According to r2SCAN meta-GGA, Zr<sub>8</sub>N<sub>3</sub>O<sub>2</sub> (C2/m, #12) has a cell volume per atom of 14.8 Å^3/atom.
At the HSE06 hybrid DFT level, RhSnPb (Ima2, #46) shows a cell volume per atom of 20.6 Å^3/atom.
According to GGA-PBEsol, Zr8Cr3Pt (C222) has a cell volume per atom of 19.0 Å^3/atom.
At the rev-vdW-DF2 level, Ga5BN6 (P-62m) shows a cell volume per atom of 12.9 Å^3/atom.
According to r2SCAN meta-GGA, Ba<sub>4</sub>Sr<sub>2</sub>Ca<sub>3</sub> (C2/m, #12) has a cell volume per atom of 55.5 Å^3/atom.
At the r2SCAN meta-GGA level, Fe2Co8Ni5Pd (Cm) shows a cell volume per atom of 11.1 Å^3/atom.
According to HSE06 hybrid DFT, Pt<sub>2</sub>AgAuGa<sub>4</sub> (Pm, #6) has a cell volume per atom of 16.8 Å^3/atom.
At the r2SCAN meta-GGA level, Sc<sub>4</sub>AlBiN<sub>2</sub> (Amm2, #38) shows a cell volume per atom of 16.9 Å^3/atom.
According to GGA-PBEsol, Ba2CuO2ClBr (Fmm2) (remark: doubtful: it relaxed to a cell whose proportions differ from the given one's by over 8%) has a cell volume per atom of 20.3 Å^3/atom.
According to r²SCAN+D3(BJ), CdI2-type CaI<sub>2</sub> (P-3m1, #164) has a cell volume per atom of 40.5 Å^3/atom.
At the r2SCAN meta-GGA level, La<sub>2</sub>Pt<sub>3</sub>MnSi<sub>4</sub> (P-4m2, #115) shows a cell volume per atom of 18.4 Å^3/atom.
At the MEAM (force field) level, CrCo4 (I4/m) shows a cell volume per atom of 11.1 Å^3/atom.
At the rigid-ion Morse (force field) level, ZrTiO4 (Pmc21) shows a cell volume per atom of 12.5 Å^3/atom.
According to GGA-PBEsol, Sr<sub>2</sub>Cu<sub>2</sub>HfSe<sub>5</sub> (C2/m, #12) has a cell volume per atom of 22.4 Å^3/atom.
At the MACE-MPA-0 (machine-learned potential) level, Mg<sub>5</sub>Bi (R32, #155) shows a cell volume per atom of 24.3 Å^3/atom.
According to PET-OMat-S+D3(BJ) (machine-learned potential), CuV<sub>2</sub>F<sub>12</sub> (P-1, #2) has a cell volume per atom of 13.1 Å^3/atom.